Calculated properties

NiRb₄O₄(010) surface (space group No. 12), film thickness 6.3 Å by r²SCAN+rVV10 -> magnetization M 0.22 μB/atom
nickel germanide(10-10) surface (space group No. 191), film thickness 5.7 Å by WC (remark: doubtful: it includes the strain energy of another functional's geometry) -> surface energy γ 1.70 J/m²
ordered MgHf₀.₅Ti₀.₅O₃ (space group No. 146) by PBEsol -> harmonic mean of the directional hole effective masses 1.857 m_0
Rh₂SrSiGe (space group No. 107), As atom occupying a Ge lattice site (As_Ge), 1 out of 5 by r²SCAN+SOC -> substitution energy E_sub -0.21 eV
CaIr2SiGe (space group I4mm), neutral Ir vacancy, 25-atom cell by r2SCAN -> mean radial displacement of the defect's first coordination shell (positive outward) -0.188 Å, displacement d_max of the most displaced host atom 0.242 Å
α-VSr₂O₄, In atom occupying a vanadium lattice site (In_V), 1 out of 5 by r2SCAN -> degree of spin polarisation around EF 96.69 %, total spin magnetic moment of the cell 3 Bohr magnetons, maximum local spin moment 0.635 Bohr magnetons
RbTlI2 (space group R3m), (11-20) surface, 14.7 Å film by PBEsol -> E_vac − E_CBM 2.28 eV
V₃WSeTe₇ (space group No. 160), neutral Se-on-Te antisite (Se_Te) (site 7 of 7), simulation box of 36 atoms by r2SCAN -> mean density of states in a window of roughly ±0.4 eV centred on EF 0.272 states/eV per atom, degree of spin polarisation around EF 36.59 %, total spin magnetic moment of the cell 9.035 Bohr magnetons, maximum local spin moment 1.257 Bohr magnetons
Cu₅U (space group No. 216), neutral vacant Cu site (Va_Cu) (16-fold site), U-rich limit, 24-atom supercell by HSE06 (remark: doubtful: it includes the strain energy of another functional's geometry) -> energy of formation -4.08 eV
Sn₃Pd₂PtY₃ (space group No. 157), neutral Pt-on-Pd antisite (Pt_Pd), simulation box of 27 atoms by WC -> mean density of states in a window of roughly ±0.4 eV centred on EF 0.390 states/eV per atom
Pd13In3 (space group Amm2) by HSE06 -> mean density of states in a window of roughly ±0.4 eV centred on EF 0.469 states/eV per atom
MnCaSrO₄ (space group No. 107), neutral Mn-on-Sr antisite (Mn_Sr), simulation box of 28 atoms by PBEsol -> calculated gap between the highest occupied and lowest unoccupied levels 0.133 eV
AgTbTe₂(100) surface (space group No. 113), film thickness 6.9 Å by HISS (remark: not the ground state) -> magnetization M 1.50 μB/atom
Ga2PAs (space group P21/m), (010) surface, 17.6 Å film by r2SCAN -> IP 5.03 eV
IrV₁₁ (space group No. 12), neutral vacant vanadium site (Va_V) (site 4 of 5), V-rich limit, 24-atom supercell by optB88-vdW (remark: doubtful: it includes the strain energy of another functional's geometry) -> energy of formation 3.06 eV
GaSc₃O₆ (space group No. 148) by r2SCAN -> unit cell dimension a 8.773 Å, c-axis length 10.23 Å